| Crystal | Space group | Functional | Electronic density of states N(EF) with SO coupling [per eV per atom] |
|---|---|---|---|
| YMgBi2 | No. 129 | r2SCAN+rVV10 | 0.29 |